DFT results

SrCo₂As₂ (space group I4/mmm, tetragonal) was studied in PBE, where its D(E) averaged from about 0.2 eV below to about 0.2 eV above EF equals 1.020 states/eV per atom.